BEEF-vdW run on Ti5Al11 (space group P4mm), +2.4% uniaxial strain along [110] finished: density of states within about 0.4 eV of the Fermi level = 0.497 states/eV per atom, energy relative to the unstrained cell = 5.261 meV/atom, uniaxial stress, positive in tension = 4.532 GPa
SOGGA11 run on TiNb3S8 (space group P-3m1), -1% isotropic strain within the (0001) plane finished: density of states within about 0.4 eV of the Fermi level = 0.478 states/eV per atom
r2SCAN run on Ag3Au3In2 (space group C2), +1% isotropic strain within the (001) plane (remark: doubtful) finished: density of states within about 0.4 eV of the Fermi level = 0.311 states/eV per atom, energy relative to the unstrained cell = 0.922 meV/atom
r2SCAN run on Ba2SrCu3As3 (space group R32), R32 order with 67% unlike pairs finished: density of states within about 0.4 eV of the Fermi level = 0.226 states/eV per atom
r2SCAN+SOC run on Pd2AgCu3 (space group I4/mmm), I4/mmm site ordering, fraction of unlike pairs = 67% finished: density of states within about 0.4 eV of the Fermi level = 0.266 states/eV per atom
PBEsol+SOC run on Ta3Co7FeAl (space group P3m1) finished: density of states within about 0.4 eV of the Fermi level = 1.348 states/eV per atom, largest spin moment on one atom = 1.779 μB, largest orbital moment on one atom, in size = 0.062 μB
PBEsol run on tetragonal Nb5Ge3, +0.5% isotropic strain within the (100) plane finished: density of states within about 0.4 eV of the Fermi level = 0.452 states/eV per atom, energy relative to the unstrained cell = 1.008 meV/atom, mean in-plane stress, positive in tension = 1.951 GPa
HSE06 run on Y2NiPdAs2 (space group Pmc2_1) finished: density of states within about 0.4 eV of the Fermi level = 0.249 states/eV per atom
optB88-vdW run on MgIn2SiSn2 (space group Ibam), cell parameters taken from MgIn2GaSn2 finished: density of states within about 0.4 eV of the Fermi level = 0.366 states/eV per atom
HSE06 run on SrMnNiGe2 (space group F222), F222 order finished: density of states within about 0.4 eV of the Fermi level = 0.237 states/eV per atom, spin polarisation near the Fermi level = 55.58 %, largest spin moment on one atom = 4.140 μB
LDA run on NbSn4S8Se2 (space group P3m1), strained +3% in shear between [11-20] and [0001] finished: density of states within about 0.4 eV of the Fermi level = 0.177 states/eV per atom
LDA run on CoPt4Ni3Si4 (space group Pm) finished: density of states within about 0.4 eV of the Fermi level = 0.314 states/eV per atom